DFT results

| Compound | Case | Functional | Remark | Distance from the added O to the nearest Zr (after relaxation) [Å] | Distance from the added O to the nearest O (after relaxation) [Å] |
|---|---|---|---|---|---|
| polar Pca2_1 Hf0.5Zr0.5O2(111) slab between the (0001) faces of two ruthenium electrodes shorted together | 6 cation planes thick, ordered alloy, hcp Ru strained to fit the film, abrupt single-domain model, polarization counted from cubic fluorite, polarized from bottom to top, with one added O atom just above cation plane 5 from the bottom (by its place in the cubic fluorite), one per 45 Å², neutral cell | r2SCAN+rVV10 | not checked against measurements | 2.16 | 1.46 |